Simulation summary

r²SCAN+rVV10 run on bare Ru(0001) surface, band of the symmetric Ru-N stretch of N bonded to C and three Ru (mixed with the motion of the slab's own bonds; one mode per cell) at the reacting site after the step NMe2* → NMe* + CH3* (earlier: NMe2 is adsorbed alone), cell area 1.0 nm² (remark: such values missed their lab check in r2SCAN+rVV10; the product may have lower forms) finished: harm. freq. = 410 cm^-1, harmonic frequency of the deuterated isotopologue (D replacing H) = 390 cm^-1